First-principles data

free-standing wurtzite (P6_3mc) ZnO(0001) slab with 7 cation layers, 2×2 cell, with 2 × (OH⁻ added on the positive face and H⁺ added on the negative face) per 36 Å² cell by r²SCAN+rVV10 (remark: not checked against measurements) -> ECoN in cation layer 7 (numbered from the positive face of the polarization) 3.8